Calculated properties

We ran PBEsol+SOC on ordered PuSe₀.₂₅S₀.₇₅ in Pm3̄m, no. 221 and found that its DOS near E_F (about ±0.4 eV) is 2.362 states/eV per atom, its largest single-site spin moment (m_max) is 4.750 μ_B, its maximum absolute local orbital moment is 2.122 μ_B and its ΔH_mix relative to PuSe (Fm3̄m) and PuS (Fm3̄m) is 26.08 meV atom⁻¹. When ordered Ta₀.₆₂₅Nb₀.₃₇₅ in P4/mmm, no. 123 is calculated with PBEsol, the frequency of the lowest Γ-point optical mode (negative values denote imaginary frequencies) is 38.37 cm-1. When the (100) surface of TmVO4 in I41/amd (3.5 Å film) is calculated with PBEsol+SOC, the electron affinity is 6.36 eV. When P substituting for S (site 5 of 8) in Sn3Pt2S8Se2 in P3m1 (1 in 24) is calculated with optB88-vdW (remark: doubtful: it includes the strain energy of another functional's geometry), the energy of substitution is 0.78 eV. We ran r2SCAN on a neutral N-site vacancy in MgZr₂N in R3m, no. 160 (28-atom cell, from the pure elements) and found that its ΔE_f is 4.33 eV. We ran r2SCAN on the (110) surface of Ta2Nb2Ru in I4/mmm (6.8 Å film) and found that its electron work function is 4.49 eV. We ran SG4 on ZrNi2Si2 in Fmmm and found that its DOS near E_F (about ±0.4 eV) is 0.603 states/eV per atom. We ran r2SCAN+D3(BJ)-ATM on Si incorporated on the Sn sublattice in Mg₂Sn₂GeO₈ in C2/m, no. 12 (1 in 4) and found that its energy of substitution is -3.44 eV.